Computed values

Within r²SCAN, Nb3MgO8 (Cm, monoclinic) is found to have a formation enthalpy of -2.9 eV/atom.